DFT results

compound & symmetry & system & functional & result & measured \\
\hline
MnTa2O6 & P42/mnm & (110) surface & r²SCAN+U & surface energy 1.0 J/m2 & - \\
2H-silicon carbide & - & temperature: 300 & r2SCAN & lattice thermal conductivity in its best direction at 300 K by the Boltzmann equation in r2SCAN 501.51 W/(m K); mean lattice thermal conductivity with one isotope of each element at 300 K by the Boltzmann equation in r2SCAN 537.71 W/(m K); share of the heat-carrying phonons' scattering that is by four-phonon collisions at 300 K by the Boltzmann equation in r2SCAN 1.2 %; free path beyond which half of the heat is carried at 300 K by the Boltzmann equation in r2SCAN 948.5 nm; lattice thermal conductivity along a at 300 K by the Boltzmann equation in r2SCAN 501.51 W/(m K); lattice thermal conductivity along b at 300 K by the Boltzmann equation in r2SCAN 501.51 W/(m K) & SiC (6H, P63mc): thermal conductivity 4.9 W/(cm K) (in the basal plane, 298 K) \\
Cs$_2$HgZn$_2$GeTe$_6$ & C2/c & temperature: 300 & Boltzmann equation in r²SCAN & mean lattice thermal conductivity at 300 K by the Boltzmann equation in r2SCAN 0.32 W/(m K); lattice thermal conductivity in its worst direction at 300 K by the Boltzmann equation in r2SCAN 0.20 W/(m K); ratio of the best direction's lattice thermal conductivity to the worst's at 300 K by the Boltzmann equation in r2SCAN 1.88; mean width of the phonons, as a share of their frequency, in r2SCAN at 300 K 4.3 %; share of the lattice thermal conductivity that is tunnelling between modes in r2SCAN at 300 K 38 % & - \\
LiTiPtIn & F$\bar{4}$3m & temperature: 300 & r2SCAN & lattice thermal conductivity along c at 300 K by the Boltzmann equation in r2SCAN 7.58 W/(m K) & - \\
kyawthuite (bismuth antimonate) & - & - & r2SCAN & net moment 0.0 μB/atom & - \\
Sn2OF5 & C2 & - & r2SCAN & root-mean-square Fermi velocity 7.12 10⁵ m/s; plasma frequency along a 3.52 eV; plasma frequency along b 3.01 eV; plasma frequency along c 3.20 eV & - \\
Cs$_2$LiBiO$_3$ & P2$_1$/m & - & r2SCAN & lattice thermal conductivity in its best direction at 300 K by the Boltzmann equation in r2SCAN 1.17 W/(m K) & - \\
Sc$_3$In$_5$O$_{12}$ & R$\bar{3}$ & temperature: 300 & r2SCAN & lattice thermal conductivity in its best direction at 300 K by the Boltzmann equation in r2SCAN 8.78 W/(m K); mean lattice thermal conductivity with one isotope of each element at 300 K by the Boltzmann equation in r2SCAN 8.68 W/(m K); share of the heat-carrying phonons' scattering that is by four-phonon collisions at 300 K by the Boltzmann equation in r2SCAN 2.6 %; free path beyond which half of the heat is carried at 300 K by the Boltzmann equation in r2SCAN 110.4 nm; lattice thermal conductivity along a at 300 K by the Boltzmann equation in r2SCAN 8.63 W/(m K); lattice thermal conductivity along b at 300 K by the Boltzmann equation in r2SCAN 8.63 W/(m K) & - \\
TlPb6Bi3 & R-3m & - & r²SCAN+rVV10 & plasma frequency along a 7.56 eV; plasma frequency along b 7.56 eV; plasma frequency along c 4.39 eV; highest plasma frequency of any direction 7.56 eV & - \\
NiB$_4$O$_7$ & Cmcm & temperature: 300 & Boltzmann equation in PET-OMat, on a structure that the potential relaxed and DFT didn't & mean lattice thermal conductivity at 300 K by the Boltzmann equation in a learned potential 26.35 W/(m K); lattice thermal conductivity in its best direction at 300 K by the Boltzmann equation in a learned potential 27.30 W/(m K); lattice thermal conductivity in its worst direction at 300 K by the Boltzmann equation in a learned potential 25.56 W/(m K); ratio of the best direction's lattice thermal conductivity to the worst's at 300 K by the Boltzmann equation in a learned potential 1.07; mean lattice thermal conductivity with one isotope of each element at 300 K by the Boltzmann equation in a learned potential 27.17 W/(m K); mean width of the phonons, as a share of their frequency, at 300 K by the Boltzmann equation in a learned potential 0.72 % & - \\
Cd2TeS & I-42d & temperature: 300 & HSE06 & lattice thermal conductivity along c at 300 K by the Boltzmann equation in HSE06 5.35 W/(m K) & - \\
RbGdO$_2$ & R$\bar{3}$m & temperature: 300 & Boltzmann equation in PET-OMat, on a structure that the potential relaxed and DFT didn't & share of the lattice thermal conductivity that is tunnelling between modes at 300 K by the Boltzmann equation in a learned potential 3.46 %; share of the heat-carrying phonons' scattering that is by four-phonon collisions at 300 K by the Boltzmann equation in a learned potential 16.1 %; free path beyond which half of the heat is carried at 300 K by the Boltzmann equation in a learned potential 13.0 nm; lattice thermal conductivity along a at 300 K by the Boltzmann equation in a learned potential 5.71 W/(m K); lattice thermal conductivity along b at 300 K by the Boltzmann equation in a learned potential 5.71 W/(m K); lattice thermal conductivity along c at 300 K by the Boltzmann equation in a learned potential 2.90 W/(m K) & - \\
ThCoBi & F-43m & temperature: 300 & Boltzmann equation in r²SCAN & mean lattice thermal conductivity at 300 K by the Boltzmann equation in r2SCAN 11.92 W/(m K); lattice thermal conductivity in its worst direction at 300 K by the Boltzmann equation in r2SCAN 11.92 W/(m K); ratio of the best direction's lattice thermal conductivity to the worst's at 300 K by the Boltzmann equation in r2SCAN 1.00; mean width of the phonons, as a share of their frequency, at 300 K by the Boltzmann equation in r2SCAN 1.60 %; share of the lattice thermal conductivity that is tunnelling between modes at 300 K by the Boltzmann equation in r2SCAN 2.00 % & - \\
Pb2WO5 & C2/m & - & r²SCAN+U & bulk modulus 35 GPa & - \\
pyrochlore aluminum fluoride & - & temperature: 300 & Boltzmann equation in r²SCAN & mean lattice thermal conductivity in r2SCAN at 300 K 14.0 W/(m K); lattice thermal conductivity in its worst direction at 300 K by the Boltzmann equation in r2SCAN 13.98 W/(m K); ratio of the best direction's lattice thermal conductivity to the worst's at 300 K by the Boltzmann equation in r2SCAN 1.00; mean width of the phonons, as a share of their frequency, at 300 K by the Boltzmann equation in r2SCAN 1.00 %; share of the lattice thermal conductivity that is tunnelling between modes at 300 K by the Boltzmann equation in r2SCAN 5.42 % & AlF3 (phase not stated): thermal conductivity 0.31 W/(m K) (cross-plane, 0.194-0.544 um film on sapphire) \\
LiMg$_6$Ga$_3$ & P6$_3$mc & - & r2SCAN & shear modulus 20 GPa; Young's modulus 53 GPa & - \\